Simulation summary

Calculations on SiFI3* on Si-terminated HfSi(210) (cell axes b < c < a) with RPBE//rev-vdW-DF2 (remark: the same calculation in rev-vdW-DF2 missed its lab check; an adsorbate has partly split; some starts fell apart, so it may be short-lived) yield an adsorption energy (negative if bound) of -1.34 eV and a formation energy (against HF(g), SiH4(g), HI(g) and H2(g)) of -4.15 eV.

Calculations on Cu at the Σ3 (111)[1-10] symmetric tilt grain boundary of bcc W (W substitutional site, 2.0 Å off the boundary plane, 1 solute/0.70 nm²) with r2SCAN (remark: this method missed its lab check) yield a segregation energy from a substitutional site in bulk W (negative if bound) of -0.65 eV.